When a surface Cu atom (bonded to 9 Cu, and to Si of the adsorbate; level with the adsorbate-free surface's top heavy atom; one of 2 alike) beside reacted SiMe2Cl2 (split into C2H6ClSi (on Cu) and Cl (on Cu)) on pristine Cu(111) (areal coverage of 1.14 per square nanometer) is calculated with r2SCAN+rVV10 (remark: other products may be lower), the Cu-Cu bond length (min) is 2.47 Å, the upper end of the Cu–Cu bond-length range is 2.54 Å and the Cu(surface)-Si(adsorbate) bond distance is 2.50 Å. When a Ga atom (bonded to 5 O at 1.85 to 2.19 Å) in amorphous In-Ga-Zn-O (In:Ga:Zn = 2:3:1) (non-defective cell, melt-quench realization 2) is calculated with r2SCAN with semicore states (remark: such values missed their lab check; a learned potential made the glass), the ⁷¹Ga quadrupolar coupling constant C_Q is 8.2 MHz. We ran ωB97X-D3(BJ) on gaseous SiFCl2Br⁻ (doublet, anion of: bromodichlorofluorosilane) and found that its silicon–fluorine distance is 1.621 Å, its minimum Si–Cl distance between central atom and ligand is 2.111 Å, its longest centre–ligand distance r_max(Si–Cl) is 2.218 Å, its silicon–bromine distance is 2.468 Å, its smallest bromine–silicon–chlorine angle is 99 ° and its largest ∠Br–Si–Cl is 156 °. When gaseous SnH3(NMe2) (name: (dimethylamido)trihydridotin) is calculated with binary-encounter-Bethe (BEB) theory on Hartree-Fock orbitals with an ωB97M-V threshold (remark: not checked against measurements), the total ionisation cross section σ_ion for 70 eV electrons is 12.9 Å², the total ionisation cross section σ_ion for 100 eV electrons is 12.4 Å², the total ionisation cross section σ_ion for 200 eV electrons is 9.55 Å², the total ionisation cross section σ_ion for 500 eV electrons is 5.48 Å² and the total ionisation cross section σ_ion for 1000 eV electrons is 3.29 Å². When an H that isn't a hydroxyl's at interstitial H (charge 0; with a neutral H atom or a hole on O) in a-Ga-Zn-O (cation ratio Ga:Zn = 2:1) is calculated with LAK on r2SCAN geometries (remark: a learned potential made the glass; such forms are almost never the stable ones; some sites aren't minima in HSE06), the average isotropic ¹H HFCC for 4 sites is 799 MHz, the lowest ¹H Fermi contact hyperfine coupling among 4 sites is 424 MHz, the ¹H isotropic hyperfine parameter (upper end of the range over 4 sites) is 953 MHz and the 1σ scatter of the ¹H Fermi contact coupling over 4 sites is 252 MHz. We ran RPBE ΔSCF on r2SCAN+rVV10 geometries on an N atom (bonded to 2 H and C) of gaseous ethylamine (EtNH2) (free molecule) and found that its N 1s BE (vs. E_vac, one-point calibration to experiment) is 404.83 eV and its N 1s CLS relative to N coordinated to 3 H in an isolated NH3 molecule is -0.69 eV. We ran r2SCAN ΔSCF on r2SCAN+rVV10 geometries on a C atom (in C10H9ClHf; bonded to 2 C and Hf, and to 2 Mo of the surface) of reacted HfCp2Cl2 (split into C10H9ClHf (on Mo), H (on Mo) and Cl (on Mo)) on bare Mo(110) (coverage 0.89 per nm²) (remark: not checked against measurements; other products may be lower) and found that its core-level C 1s binding-energy shift (relative to C bonded to H, 2 C and Hf in gaseous HfCp2Cl2, after adding the adsorbate-free surface's work function) is -1.60 eV, its initial-state part of the C 1s shift (relative to C bonded to H, 2 C and Hf in gaseous HfCp2Cl2, after adding the adsorbate-free surface's work function) is 1.14 eV and its final-state (screening) part of the C 1s shift (relative to C bonded to H, 2 C and Hf in gaseous HfCp2Cl2, after adding the adsorbate-free surface's work function) is -2.74 eV. When the gas-phase reaction P(CF3)3 → P(CF3)2 + CF3 is calculated with ωB97M-V//PBE0-D3(BJ), the bond dissociation enthalpy at 298 K is 297.4 kJ mol⁻¹, the reaction Gibbs free energy at 298 K and 1 bar is 238 kJ mol⁻¹, the reaction Gibbs free energy at 500 K and 1 bar is 196 kJ mol⁻¹ and the reaction Gibbs free energy at 700 K and 1 bar is 155 kJ mol⁻¹. We ran LAK on r2SCAN geometries on an O atom (bonded to 1 In, 1 Ga and 1 Zn at 1.89 to 2.07 Å) in non-crystalline InGaZnO4 (non-defective cell, melt-quench realization 6) (remark: such values missed their lab check; a learned potential made the glass) and found that its ¹⁷O quadrupole coupling C_Q (eQV_zz/h) is 4.61 MHz. When an O atom (neighbours Ga at 1.87 Å (which has 3 O), Ga at 1.92 Å (4 O), In at 2.19 Å (5 O); 2.37 Å from the defect) at an O vacancy (charge +1; the missing O was bonded to 1 In and 3 Ga; nearest metals Ga at 1.9 Å, Ga at 2.2 Å, Ga at 2.3 Å, In at 2.5 Å and Ga at 3.4 Å) in a-In-Ga-O (cation ratio In:Ga = 1:5) is calculated with HSE06 on r2SCAN geometries (remark: a learned potential made the glass; this form is never the stable one in HSE06), the l = 0 component of the spin population in the atom's PAW augmentation sphere is 0.009 electrons and the p-projected spin density integrated over the atomic PAW sphere is 0.043 electrons. When the [Ru(NH3)4(H2O)2]²⁺ complex in water (six-coordinate octahedral, total spin 0) is calculated with B3LYP-D4/C-PCM with no outer waters, the shortest bond length from Ru to ammonia is 2.108 Å, the longest bond length from Ru to ammonia is 2.146 Å and the Ru–OH₂ distance is 2.204 Å. We ran r2SCAN on r2SCAN+rVV10 geometries on one HF molecule in amorphous sp²-bonded BN (at one cell's lowest site, centred 2.66 Å from the nearest atom of the undisturbed glass, closest contact H to N 1.68 Å) (remark: not checked against measurements; the glass is a bond-switching model; for the intact gas, which may also react with the glass) and found that its solution energy (relative to the free gas, negative if bound) is -0.48 eV.